First-principles data

Q: What does PBE+D3(BJ) give for an atomically thin sheet of SnGeSe4 (space group P2/m) (4 layers thick)?
A: The mean nearest-neighbor separation is 2.616 Å, the thickness between the outermost atoms is 20.95 Å and the average interlayer distance d is 5.937 Å.

Task: estimate the GGA-PBE result for neutral V_Y in YIn2N3 (space group P-3m1) (24-atom supercell, referenced to the pure elements) (remark: doubtful: it includes the strain energy of another functional's geometry).
Answer: formation energy E_f 7.80 eV

Task: estimate the HSE03 result for W_Re in CsReO4 (space group Fddd) (1 of 4 replaced).
Answer: calculated widest band gap in the vicinity of the Fermi level 4.177 eV, calculated E_gap (HOMO-LUMO) 0.672 eV, total spin moment ms of the cell 1 μB and largest local spin magnetic moment μ_spin 0.252 μB

In the lab, Nb2O5 (phase not stated) shows an electron affinity of 4.25 eV.
Q: What does HSE06@PBE give for the (010) surface plane of Nb2O5 (space group Pmmn) (19.3 Å slab)?
A: The E_vac − E_CBM is 3.93 eV.

Task: estimate the PBE+D3 result for neutral O_i in GeSi3O8 (space group C2) (24-atom supercell, referenced to the pure elements) (remark: doubtful: it includes the strain energy of another functional's geometry).
Answer: formation energy E_f 1.70 eV

Q: What does GGA-PBE give for GeSnSi2O8 (space group Immm)?
A: The cell volume per atom is 9.6 Å3/atom.

Q: What does HSE give for P_Sb in Al3As2Sb (space group P3m1) (1 of 4 replaced)?
A: The calculated widest band gap in the vicinity of the Fermi level is 1.579 eV and the calculated E_gap (HOMO-LUMO) is 1.579 eV.

Task: estimate the GGA-PBE result for Be2Li (space group Fd-3m).
Answer: N(E) within ~0.4 eV of EF 0.245 states/eV per atom

Q: What does GGA-PBEsol give for Zn substituting for Ga in InGaBi2 (space group P-4m2) (12.5% Zn)?
A: The N(E) within ~0.4 eV of EF is 0.394 states/eV per atom.

Q: What does PET-OMat-S (machine-learned potential) give for neutral V_Cd (site 1 of 3) in Cd3HgS3Se (space group P3m1) (32-atom supercell, referenced to the pure elements)?
A: The formation energy E_f is 3.65 eV.

Q: What does GGA-PBEsol give for YPtCd (space group I4mm) (remark: without LO-TO splitting)?
A: The top zone-centre optical mode is 206 cm⁻¹.

Q: What does r²SCAN give for a neutral Cu interstitial in tetragonal CsAuCl3 perovskite (space group I4/mmm) (30-atom cell) (remark: doubtful: the moment doesn't fit the electron count, so bands are partly filled on this k-mesh)?
A: The total spin moment ms of the cell is 0.556 μB and the largest local spin magnetic moment μ_spin is 0.089 μB.

Q: What does r²SCAN give for CoPtNi (space group P3m1)?
A: The N(E) within ~0.4 eV of EF is 0.987 states/eV per atom, the near-EF spin polarization is -69.62 % and the largest local spin magnetic moment μ_spin is 2.130 μB.

Q: What does GGA-PBE give for the (100) surface of LiBe2PbGe (space group P4/nmm) (7.9 Å film)?
A: The mean nearest-neighbor separation is 2.397 Å, the film thickness (nucleus to nucleus) is 6.559 Å and the minimum nearest-neighbour distance is 2.154 Å.

Task: estimate the MACE-MPA-0 (machine-learned potential) result for Hf2TiNbO8 (space group I-4m2) (remark: doubtful: the cell and its end members may not have kept one structure).
Answer: enthalpy of mixing ΔH_mix from the I41/amd end members HfNbO4 and HfTiO4 -28.65 meV per atom

Q: What does GGA-PBE give for the (10-10) surface of TaW2N3 (space group P-62m) (4.3 Å film) (remark: doubtful: it includes the strain energy of another functional's geometry)?
A: The γ_surf is 2.26 J/m^2.

Q: What does MACE-MPA-0+D3(BJ) (machine-learned potential) give for AgCu3O2 (space group Cmce)?
A: The cell volume per atom is 13.9 Å3/atom.

Q: What does WC give for the (010) surface plane of MgScGe2 (space group Amm2) (8.1 Å slab)?
A: The N(E) within ~0.2 eV of EF is 0.564 states/eV per atom.

Task: estimate the r²SCAN result for H2Zn4AsPO10 (space group P1).
Answer: calculated band-gap energy 3.44 eV

When Ni (fcc, Fm-3m) is measured, the mean surface energy is 2.27 J/m² (best value, extrapolated to 0 K).
Task: estimate the MACE-MPA-0 (machine-learned potential) result for the (111) surface of Ni (space group Fm-3m) (9.9 Å film).
Answer: γ_surf 2.61 J/m^2

Q: What does GGA-PBE give for neutral Hf_i in Hf5Al2C3 (space group R-3m) (30-site supercell)?
A: The N(E) within ~0.4 eV of EF is 0.301 states/eV per atom.

Task: estimate the GGA-PBEsol result for Si2GeSn (space group P3m1) (remark: doubtful).
Answer: N(E) within ~0.2 eV of EF 0.063 states/eV per atom

Task: estimate the GGA-PBE result for neutral V_In in InSb (space group P3m1) (36-site supercell) (remark: doubtful: the moment doesn't fit the electron count, so bands are partly filled on this k-mesh).
Answer: calculated E_gap (HOMO-LUMO) 0.000 eV

Task: estimate the HSE06@PBE result for neutral H_i in BaPdF4 (space group I4/mcm) (24-site supercell).
Answer: calculated E_gap (HOMO-LUMO) 2.507 eV, total spin moment ms of the cell 1 μB and largest local spin magnetic moment μ_spin 0.823 μB